{"compound": "monoclinic BiCu2SbS4", "space_group": "#8", "method": "r²SCAN+D4", "bulk modulus [GPa]": 44}
{"compound": "tetragonal Zn5Re2N8", "space_group": "#81", "method": "DFT-r2SCAN", "bulk modulus [GPa]": 117}